Simulation summary

When a Pnnm PtO2 (100)/P4mm BaTiO3 (110) junction is calculated with r2SCAN+rVV10 with HSE06 band edges, the valence offset (film less substrate) is 0.909 eV and the conduction offset (film less substrate) is -0.262 eV.